{"formula": "amorphous In-Zn-O with In:Zn = 1:2", "case": "Zn atom (bonded to 4 O; 2.84 Å from the defect) at an O vacancy holding two H (charge +2; as one H on metal and a hydroxyl; the missing O was bonded to 2 In and 2 Zn; nearest metals Zn at 1.9 Å, In at 2.4 Å, Zn at 2.7 Å, In at 2.7 Å and Zn at 3.1 Å)", "xc": "r2SCAN", "remark": "not checked against measurements; a learned potential made the glass; without the cell's charged background, about 0.2 eV higher per unit of positive charge; with the core hole its sign may differ", "initial-state Zn 1s binding-energy shift (relative to its element's mean in the defect-free film) [eV]": 0.27, "initial-state Zn 1s binding-energy shift (relative to the same atom without the defect) [eV]": 0.18}
{"formula": "amorphous In-Zn-O with In:Zn = 1:1", "case": "Zn atom (bonded to 4 O; 3.71 Å from the defect) at an O vacancy holding one H (charge +1; as H on metal; the missing O was bonded to 1 In and 2 Zn; nearest metals Zn at 1.8 Å, Zn at 1.9 Å, In at 2.4 Å, In at 3.4 Å and Zn at 3.5 Å)", "xc": "r2SCAN", "remark": "not checked against measurements; a learned potential made the glass; without the cell's charged background, about 0.2 eV higher per unit of positive charge; with the core hole its sign may differ", "initial-state Zn 1s binding-energy shift (relative to its element's mean in the defect-free film) [eV]": -0.14, "initial-state Zn 1s binding-energy shift (relative to the same atom without the defect) [eV]": -0.09}
{"formula": "amorphous Ga-Zn oxide (Ga:Zn = 1:5)", "case": "Zn atom (with a share of the trapped electrons; neighbours O at 2.02, 2.03 and 2.24 Å; nearest metal Zn at 2.45 Å; 3.75 Å from the defect) at interstitial H (charge -1; as a hydroxyl; nearest metals Ga at 2.4 Å, Zn at 2.6 Å, Zn at 2.7 Å, Zn at 2.8 Å and Zn at 2.8 Å)", "xc": "r2SCAN", "remark": "not checked against measurements; a learned potential made the glass; metals trap two of the electrons, and in HSE06 such forms are almost never as stable as charge +1; includes a lasting rearrangement of the glass; without the cell's charged background, about 0.2 eV higher per unit of positive charge; with the core hole its sign may differ", "initial-state Zn 1s binding-energy shift (relative to its element's mean in the defect-free film) [eV]": 0.52, "initial-state Zn 1s binding-energy shift (relative to the same atom without the defect) [eV]": 0.39}
{"formula": "amorphous Ga-Zn-O with Ga:Zn = 1:1", "case": "Zn atom (bonded to 4 O; 3.15 Å from the defect) at interstitial H (charge -1; as a hydroxyl; nearest metals Ga at 2.5 Å, Zn at 2.6 Å, Zn at 2.8 Å, Zn at 2.8 Å and Ga at 3.1 Å)", "xc": "r2SCAN", "remark": "not checked against measurements; a learned potential made the glass; metals trap two of the electrons; includes a lasting rearrangement of the glass; without the cell's charged background, about 0.2 eV higher per unit of positive charge; with the core hole its sign may differ", "initial-state Zn 1s binding-energy shift (relative to its element's mean in the defect-free film) [eV]": 0.15, "initial-state Zn 1s binding-energy shift (relative to the same atom without the defect) [eV]": 0.13}
{"formula": "amorphous In-Zn-O with In:Zn = 5:1", "case": "Zn atom (bonded to 4 O; 2.57 Å from the defect) at interstitial H (charge -1; as a hydroxyl; nearest metals Zn at 2.6 Å, In at 2.6 Å, In at 2.7 Å, In at 2.8 Å and In at 2.8 Å)", "xc": "r2SCAN", "remark": "not checked against measurements; a learned potential made the glass; it may ionize in a larger cell; metals trap two of the electrons, and in HSE06 such forms are almost never as stable as charge +1; includes a lasting rearrangement of the glass; without the cell's charged background, about 0.2 eV higher per unit of positive charge; with the core hole its sign may differ", "initial-state Zn 1s binding-energy shift (relative to its element's mean in the defect-free film) [eV]": -0.04, "initial-state Zn 1s binding-energy shift (relative to the same atom without the defect) [eV]": 0.24}
{"formula": "amorphous In-Zn-O with In:Zn = 1:5", "case": "Zn atom (bonded to 4 O; 3.76 Å from the defect) at an O vacancy (charge 0; the missing O was bonded to 1 In and 3 Zn; nearest metals Zn at 1.7 Å, Zn at 1.9 Å, Zn at 2.0 Å, In at 2.6 Å and Zn at 3.1 Å)", "xc": "r2SCAN", "remark": "not checked against measurements; a learned potential made the glass; it may ionize in a larger cell; with the core hole its sign may differ", "initial-state Zn 1s binding-energy shift (relative to its element's mean in the defect-free film) [eV]": -0.28, "initial-state Zn 1s binding-energy shift (relative to the same atom without the defect) [eV]": 0.13}
{"formula": "amorphous In-Zn-O with In:Zn = 1:3", "case": "Zn atom (bonded to 4 O; 3.10 Å from the defect) at interstitial H (charge -1; as H on metal; nearest metals Zn at 1.6 Å, In at 1.9 Å, Zn at 2.4 Å, Zn at 3.1 Å and Zn at 3.4 Å)", "xc": "r2SCAN", "remark": "not checked against measurements; a learned potential made the glass; usually not the lowest form at this charge; without the cell's charged background, about 0.2 eV higher per unit of positive charge; with the core hole its sign may differ", "initial-state Zn 1s binding-energy shift (relative to its element's mean in the defect-free film) [eV]": -0.16, "initial-state Zn 1s binding-energy shift (relative to the same atom without the defect) [eV]": 0.04}
{"formula": "glassy InGaZnO4", "case": "Zn atom (bonded to 4 O; 2.71 Å from the defect) at an O vacancy with one H 2.2 Å away (charge -1; as H on metal; the missing O was bonded to 1 Ga and 2 Zn; the metals nearest to the vacant site are Zn at 1.6 Å, Ga at 1.7 Å, Zn at 1.7 Å, Zn at 2.7 Å and Zn at 3.3 Å)", "xc": "r2SCAN", "remark": "not checked against measurements; a learned potential made the glass; it may ionize in a larger cell; metals trap two of the electrons, and in HSE06 such forms are almost never as stable as charge +1; without the cell's charged background, about 0.2 eV higher per unit of positive charge; with the core hole its sign may differ", "initial-state Zn 1s binding-energy shift (relative to its element's mean in the defect-free film) [eV]": 0.18, "initial-state Zn 1s binding-energy shift (relative to the same atom without the defect) [eV]": 0.25}
{"formula": "amorphous In-Zn-O with In:Zn = 2:1", "case": "Zn atom (bonded to 4 O; 3.89 Å from the defect) at an O vacancy with one H 3.3 Å away (charge -1; as H on metal; the missing O was bonded to 3 In and 1 Zn; the metals nearest to the vacant site are In at 1.8 Å, In at 1.9 Å, In at 2.0 Å, In at 3.4 Å and In at 3.5 Å)", "xc": "r2SCAN", "remark": "not checked against measurements; a learned potential made the glass; metals trap two of the electrons, and in HSE06 such forms are almost never as stable as charge +1; without the cell's charged background, about 0.2 eV higher per unit of positive charge; with the core hole its sign may differ", "initial-state Zn 1s binding-energy shift (relative to its element's mean in the defect-free film) [eV]": -0.07, "initial-state Zn 1s binding-energy shift (relative to the same atom without the defect) [eV]": -0.10}
{"formula": "amorphous In-Ga-Zn-O (In:Ga:Zn = 1:3:6)", "case": "Zn atom (bonded to 4 O; 2.55 Å from the defect) at interstitial H (charge +1; as a hydroxyl; nearest metals Ga at 2.5 Å, Zn at 2.6 Å, In at 3.0 Å, Zn at 3.0 Å and Zn at 3.1 Å)", "xc": "r2SCAN", "remark": "not checked against measurements; a learned potential made the glass; without the cell's charged background, about 0.2 eV higher per unit of positive charge; with the core hole its sign may differ", "initial-state Zn 1s binding-energy shift (relative to its element's mean in the defect-free film) [eV]": 0.02, "initial-state Zn 1s binding-energy shift (relative to the same atom without the defect) [eV]": 0.38}
{"formula": "amorphous In-Ga-Zn-O (In:Ga:Zn = 1:1:4)", "case": "Zn atom (bonded to 5 O; 3.63 Å from the defect) at an O vacancy holding one H (charge +1; as H on metal; the missing O was bonded to 1 Ga and 2 Zn; nearest metals Ga at 1.8 Å, Zn at 2.1 Å, Zn at 2.8 Å, Zn at 3.2 Å and Zn at 3.3 Å)", "xc": "r2SCAN", "remark": "not checked against measurements; a learned potential made the glass; without the cell's charged background, about 0.2 eV higher per unit of positive charge; with the core hole its sign may differ", "initial-state Zn 1s binding-energy shift (relative to its element's mean in the defect-free film) [eV]": 0.15, "initial-state Zn 1s binding-energy shift (relative to the same atom without the defect) [eV]": 0.03}
{"formula": "amorphous In-Ga-Zn oxide (In:Ga:Zn = 2:1:3)", "case": "Zn atom (bonded to 4 O; 2.80 Å from the defect) at an O vacancy (charge +2; the missing O was bonded to 2 In and 1 Zn; nearest metals In at 2.3 Å, In at 2.5 Å, Zn at 2.8 Å, Ga at 2.9 Å and Ga at 3.0 Å)", "xc": "r2SCAN", "remark": "not checked against measurements; a learned potential made the glass; without the cell's charged background, about 0.2 eV higher per unit of positive charge; with the core hole its sign may differ", "initial-state Zn 1s binding-energy shift (relative to its element's mean in the defect-free film) [eV]": 0.65, "initial-state Zn 1s binding-energy shift (relative to the same atom without the defect) [eV]": 0.16}
{"formula": "amorphous In-Ga-Zn-O (In:Ga:Zn = 3:2:1)", "case": "Zn atom (bonded to 5 O; 3.06 Å from the defect) at an O vacancy with one H 2.9 Å away (charge -1; as H on metal; the missing O was bonded to 1 In, 1 Ga and 2 Zn; the metals nearest to the vacant site are Ga at 1.7 Å, In at 1.9 Å, Zn at 2.2 Å, Zn at 2.3 Å and In at 3.6 Å)", "xc": "r2SCAN", "remark": "not checked against measurements; a learned potential made the glass; it may ionize in a larger cell; metals trap two of the electrons, and in HSE06 such forms are almost never as stable as charge +1; without the cell's charged background, about 0.2 eV higher per unit of positive charge; with the core hole its sign may differ", "initial-state Zn 1s binding-energy shift (relative to its element's mean in the defect-free film) [eV]": -0.15, "initial-state Zn 1s binding-energy shift (relative to the same atom without the defect) [eV]": 0.07}
{"formula": "amorphous Ga-Zn oxide (Ga:Zn = 2:1)", "case": "Zn atom (bonded to 3 O and 1 H; to 4 O without the defect; 1.97 Å from the defect) at an O vacancy holding two H (charge 0; as two H on metals; the missing O was bonded to 2 Ga and 1 Zn; nearest metals Ga at 2.0 Å, Zn at 2.0 Å, Ga at 2.3 Å, Ga at 3.2 Å and Ga at 3.2 Å)", "xc": "r2SCAN", "remark": "not checked against measurements; a learned potential made the glass; with the core hole its sign may differ", "initial-state Zn 1s binding-energy shift (relative to its element's mean in the defect-free film) [eV]": 0.43, "initial-state Zn 1s binding-energy shift (relative to the same atom without the defect) [eV]": 1.30}
{"formula": "amorphous In-Ga-Zn-O (In:Ga:Zn = 5:1:6)", "case": "Zn atom (bonded to 3 O; 3.15 Å from the defect) at an O vacancy with one H 2.7 Å away (charge -1; as H on metal; the missing O was bonded to 1 In, 1 Ga and 1 Zn; the metals nearest to the vacant site are Ga at 1.6 Å, Zn at 1.7 Å, In at 2.3 Å, Zn at 3.2 Å and Zn at 3.7 Å)", "xc": "r2SCAN", "remark": "not checked against measurements; a learned potential made the glass; it may ionize in a larger cell; metals trap two of the electrons, and in HSE06 such forms are almost never as stable as charge +1; without the cell's charged background, about 0.2 eV higher per unit of positive charge; with the core hole its sign may differ", "initial-state Zn 1s binding-energy shift (relative to its element's mean in the defect-free film) [eV]": 0.54, "initial-state Zn 1s binding-energy shift (relative to the same atom without the defect) [eV]": -0.07}
{"formula": "amorphous Ga-Zn-O with Ga:Zn = 1:2", "case": "Zn atom (bonded to 4 O; 3.24 Å from the defect) at interstitial H (charge -1; as H on metal; nearest metals Zn at 1.6 Å, Zn at 2.0 Å, Zn at 2.7 Å, Zn at 2.9 Å and Zn at 3.0 Å)", "xc": "r2SCAN", "remark": "not checked against measurements; a learned potential made the glass; usually not the lowest form at this charge; includes a lasting rearrangement of the glass; without the cell's charged background, about 0.2 eV higher per unit of positive charge; with the core hole its sign may differ", "initial-state Zn 1s binding-energy shift (relative to its element's mean in the defect-free film) [eV]": 0.46, "initial-state Zn 1s binding-energy shift (relative to the same atom without the defect) [eV]": 0.55}